Simulation summary

Crystal; Space group; System; Theory; Remark; Result; experiment
Ca₄MgTe₅; R3̄m, rhombohedral; -; HSE06; -; "a-axis lattice constant 4.445 Å; lattice parameter c 54.59 Å; calculated density 4.387 g/cc; average nearest-neighbor distance ⟨dNN⟩ 3.129 Å; shortest Te–neighbor distance in the first coordination shell 3.028 Å; longest Te–neighbour distance in the first coordination sphere 3.193 Å"; -
antiferroelectric KCN; -; -; r2SCAN; -; Debye temperature ΘD from the average sound velocity 233.5 K; KCN (NaCl type, Fm-3m): Debye temperature = 123 K (from elastic constants)
CdS; P6₃mc, hexagonal; started as P63mc; r2SCAN; doubtful: it includes the strain energy of another functional's geometry; relative total energy (P3m1 phase taken as zero) -1.02 meV atom⁻¹; -
BaSrNi2Rh4In8; P2/m; -; PET-OMat-S (machine-learned potential); -; average volume per atom 22 Å^3/atom; -
CsAuBr₂I; I4/mmm, tetragonal; -; B1WC; -; calculated minimum direct energy gap 1.438 eV; -
V4TiC5; R-3m; +2% biaxial strain in the (0001) plane; r2SCAN; -; "near-Fermi-level density of states (DOS, window half-width ≈ 0.2 eV) 0.394 states/eV per atom; E(ε) − E(0) 14.84 meV atom⁻¹; mean in-plane stress σ∥ (positive = tensile) 12.58 GPa"; -
Sn2CdS3; I4/mmm; I4mm order; r2SCAN+D3(BJ); -; calculated band-gap energy 0.0 eV; -
Ta₂CN; I4₁/amd, tetragonal; -; PBEsol; -; calculated band-gap energy 0.0 eV; -